Simulation summary

compound & space group & system & method & result \\
\hline
SrBaNa2B2O6 & No. 8 & -2% (100) biaxial strain & HSE06 & maximum distance from Ba to its first-shell neighbors 3.363 Å; strain perpendicular to the (100) plane 1.334 % \\
InBa2Te4 & No. 11 & +1% (001) biaxial strain & r²SCAN & maximum distance from Ba to its first-shell neighbors 4.269 Å; strain perpendicular to the (001) plane -0.811 % \\